formula	space group	functional	formation enthalpy [eV atom⁻¹]
AlNb2B6	P6/mmm	PET-OMat-S (machine-learned potential)	-0.43